formula, symmetry, case, functional, remark, result
Ca₂RhNiGe₂, "P4̄m2, #115", "platinum on the rhodium site (Pt_Rh), 1 of 4 replaced", PBEsol, -, DOS near EF (about ±0.4 eV) 0.759 states/eV per atom
Rh₂Co, "P3̄m1, #164", -, PBEsol+DMFT, -, maximum long-time d-shell magnetic moment in the paramagnetic phase 1.010 Bohr magnetons; largest instantaneous d-electron local moment 1.732 Bohr magnetons; mass enhancement m*/m 2.003
Pt6Ni5Si, Cmmm, -, r2SCAN, -, DOS near EF (about ±0.4 eV) 0.928 states/eV per atom; spin polarisation of the electronic states near the Fermi level -59.21 %; largest on-site spin moment 0.932 Bohr magnetons
RhZn2Ga, P63/mmc, "(0001) surface, 4.0 Å film", TM, doubtful, DOS near EF (about ±0.2 eV) 0.550 states/eV per atom
ordered YIn₀.₂Al₀.₈, "P4/mmm, #123", "(110) slab, slab thickness = 5.1 Å", PBEsol, -, γ_surf 1.15 J/m²
Ca₂MgPt₄Al₃, "P4̄m2, #115", "silver on the magnesium site (Ag_Mg), 1 of 4 replaced", HISS, -, DOS near EF (about ±0.4 eV) 0.292 states/eV per atom
Ca5Sn2Sb, Fmmm, -, LDA, -, DOS near EF (about ±0.4 eV) 0.344 states/eV per atom
TaNbNi, "Fmmm, #69", "(110) slab, slab thickness = 6.3 Å", PBEsol, -, work function Φ 4.31 eV
Hf5Ir3, P63/mcm, "Sc substituting for Hf (8-fold site), 1 in 20", PBEsol, -, DOS near EF (about ±0.4 eV) 0.848 states/eV per atom
LaTaO₄, "I4₁/a, #88", "(001) slab, slab thickness = 11.5 Å", PBEsol, -, E_vac − E_CBM 2.67 eV
Ti₂WAl, "P4/mmm, #123", "(110) slab, slab thickness = 4.6 Å", HSE06, -, work function Φ 4.44 eV
Hf₃SSe₂Te₃, -, ultrathin sheet, LDA, -, work function Φ 5.02 eV